DFT results

- Sc₄MgP₄S in I4/mmm, gap: HSE06, wavelength: 300, period: 82, width: 25, height: 123: r2SCAN, with independent particles film's refractive index n at 300 nm 2.49, film's extinction coefficient k at 300 nm 1.94